Computed values

| Formula | Symmetry | System | Method | Remark | ΔHf [eV/atom] |
|---|---|---|---|---|---|
| Pt2CoZr | I4/mmm, #139 | - | LDA | doubtful: it includes the strain energy of another functional's geometry | -0.71 |
| Hf3Sc2YC3N3 | Cm, #8 | - | r²SCAN | - | -1.55 |
| Ir3MoTa2 | Pmc2_1, #26 | - | MS1 | doubtful: it includes the strain energy of another functional's geometry | -0.53 |
| ZrLiSe2 | P-3m1, #164 | - | LDA | doubtful: it includes the strain energy of another functional's geometry | -1.42 |
| Ga5Zn2Ag4 | C2/m, #12 | - | r²SCAN | - | 0.05 |
| As4S3O | P1, #1 | - | r2SCAN+D3(BJ) | - | -0.27 |
| Mg4HgCdS4Se2 | Pm, #6 | - | HSE06 | doubtful: it includes the strain energy of another functional's geometry | -1.17 |
| Ag3Pt2Sc2Hf | Amm2, #38 | - | r²SCAN | - | -0.70 |
| NiRh4 | I4/mmm, #139 | - | PBEsol | - | 0.03 |
| Li2RbF3 | Immm, #71 | - | HSE06 | - | -2.93 |
| Mg4ZrAg5 | P4/mmm | - | r²SCAN | - | -0.17 |
| AlFeMnV | F-43m, #216 | - | rev-vdW-DF2 | doubtful: it includes the strain energy of another functional's geometry | -0.38 |
| PtPdCa2O6 | P312, #149 | - | optB88-vdW | doubtful: it includes the strain energy of another functional's geometry | -1.77 |
| Pt2Sn2SSe7 | Cm, #8 | - | r²SCAN | doubtful: it includes the strain energy of another functional's geometry | -0.46 |
| Zr2VSe6 | R-3 | sheet, 1 layer | HSE06+D3(BJ) | doubtful: it includes the strain energy of another functional's geometry | -1.10 |
| WTi | Cmme, #67 | - | BEEF-vdW | doubtful: it includes the strain energy of another functional's geometry | 0.03 |